* non-crystalline InGaZnO₄ formed by cooling at 3 kelvin per picosecond, O atom (bonded to 2 In and 2 Zn; 3.09 Å from the defect) at an O vacancy (charge 0; the missing O was bonded to 2 In and 1 Ga; nearest metals Ga at 1.5 Å, In at 1.8 Å, In at 2.4 Å, Zn at 3.2 Å and Zn at 3.2 Å): r2SCAN (remark: such values missed their lab check; a learned potential made the glass) electric quadrupole coupling constant C_Q of the O-17 nucleus 2.52 MHz, η (EFG) 0.17